Calculated properties

anatase-based superlattice with TiO2 and GeO2 layers parallel to the (001) plane, alternating layers 3 and 1 cation planes thick, mechanically free by DFT-LDA (remark: not checked against measurements) => energy relative to 0.75 anatase TiO2 + 0.25 rutile GeO2 97.5 meV per formula unit